r2SCAN+U+rVV10 run on PbAlO(BO3) in Pnma finished: density = 6.43 g/cm³
DFT-PBEsol run on TiMoC2 in P63/mmc finished: density = 6.77 g/cm³, states at Fermi level = 0.10 per eV per atom